Compound	Space group	Theory	Result
tetragonal SrLa2Se2F4	I4/mmm, No. 139	SevenNet-0+D3(BJ) (machine-learned potential)	Voigt–Reuss–Hill shear modulus 31.18 GPa; Hill Young's modulus EH 80.56 GPa; C11 113.7 GPa; C12 40.66 GPa; C13 45.59 GPa; C33 91.20 GPa
tetragonal BaTiN2 (barium titanium nitride)	P4/nmm, No. 129	DFT-PBEsol	Voigt–Reuss–Hill shear modulus 48.36 GPa; Hill Young's modulus EH 127.1 GPa; C11 195.1 GPa; C12 142.4 GPa; C13 65.49 GPa